First-principles data

We ran r2SCAN on tetragonal Sr4Ti4CN7 (P-42m, no. 111) and found that its bulk modulus B is 127 GPa.

When orthorhombic La3Cu4Sn4 (Immm, no. 71) is calculated with r2SCAN, the density is 7.55 g/cm³, the energy above the lowest-energy combination of other phases is 7 meV per atom, the crystal binding energy relative to isolated atoms is 4.26 eV/atom and the density of states at the Fermi energy is 0.25 per eV per atom.

We ran r2SCANh on TlCuZn14S16 (Cm) and found that its density is 4.42 g/cm³.

We ran r2SCAN+rVV10 on monoclinic AgAuSc2O4(001) surface (P2/c, no. 13) and found that its surface energy is 1.02 J m-2.

When trigonal SrZr2N3 (P-3m1, no. 164) is calculated with r2SCAN, the specific surface energy of the easiest face in its most favourable termination is 1.23 J m-2 and the electron work function for the energetically most favorable surface orientation and termination is 3.20 eV.

We ran r2SCAN on orthorhombic YScMg14 (Amm2, no. 38) and found that its average volume per atom is 23.3 A^3/atom.

When SrIn2S4 (Fddd) is calculated with r2SCAN, the bulk modulus B is 38 GPa.

When triclinic NH4Mo6S12·3NH3(001) surface (P1, no. 1) is calculated with r2SCAN+rVV10, the surface energy is 0.22 J m-2.

We ran r2SCAN on Tl2UO4 (Cmce) and found that its bulk modulus B is 30 GPa.

When rhombohedral ScO(OH) (R3m, no. 160) (no spin) is calculated with r2SCAN+rVV10, the ΔHf is -2.82 eV/atom. As measured, ScO(OH) (orthorhombic) has a formation enthalpy of -1093.3 kJ/mol, or -2.8328 eV/atom (298 K).

We ran r2SCAN on monoclinic CdIn3GeN5 (P21, no. 4) and found that its rigidity modulus is 62 GPa and its Young's modulus of elasticity is 164 GPa.

We ran r2SCAN on orthorhombic MnFe4Co2Al (Pmma, no. 51) and found that its bulk modulus B is 158 GPa.

When tetragonal Y2IrO6 (P42/mnm, no. 136) is calculated with r2SCAN, the largest site-resolved magnetic moment is 1.15 μB, the saturation magnetization is 0.00 T and the E(lowest non-FM order) − E(FM) is -54 meV per magnetic atom.

When rhombohedral Zn5In4N6 (R-3m, no. 166) is calculated with r2SCAN, the ΔHf is -0.02 eV/atom.

When alpha-V2O5 (Pmmn, no. 59) is calculated with r2SCAN+D4, the density is 3.46 g/cm³ and the energy above the lowest-energy combination of other phases is 14 meV per atom. As measured, it has a density of 3.35 g/cm³ (298 K).

We ran r2SCAN on hexagonal Cr4C3N (P-6m2, no. 187) and found that its rigidity modulus is 285 GPa and its Young's modulus of elasticity is 681 GPa.

We ran r2SCAN on rhombohedral CuNbO3 (R-3, no. 148) and found that its density is 5.97 g/cm³, its energy above the lowest-energy combination of other phases is 106 meV per atom and its crystal binding energy relative to isolated atoms is 5.84 eV/atom.

When gamma-GaSe (R3m) is calculated with vdW-DF-cx, the ΔHf is -0.55 eV/atom. Experimentally, GaSe (phase not stated) has a formation enthalpy of -161.2 kJ/mol.

When orthorhombic CsNa2TlHfO4 (Ima2, no. 46) is calculated with r2SCAN+rVV10, the average volume per atom is 19.6 A^3/atom.

When orthorhombic Pt3Cu2B (Cmcm, no. 63) is calculated with r2SCAN+D4, the density is 16.06 g/cm³, the energy above the lowest-energy combination of other phases is 27 meV per atom and the density of states at the Fermi energy is 0.29 per eV per atom.

We ran r2SCAN+rVV10 on Tl3In(SO4)4F4 (P-1) and found that its average volume per atom is 13.6 A^3/atom.

When tetragonal CsBa3HfTa2O9(BO3) (P4bm, no. 100) is calculated with r2SCAN, the net magnetization is 0.00 Bohr magnetons per atom.

When Hf3Ni6Si8 (P4/mmm) is calculated with r2SCAN, the density is 7.96 g/cm³, the energy above the lowest-energy combination of other phases is 4 meV per atom, the crystal binding energy relative to isolated atoms is 5.65 eV/atom and the density of states at the Fermi energy is 0.43 per eV per atom.

We ran r2SCAN on rhombohedral Hf2Ta2GaC3 (R-3m, no. 166) and found that its net magnetization is 0.00 Bohr magnetons per atom.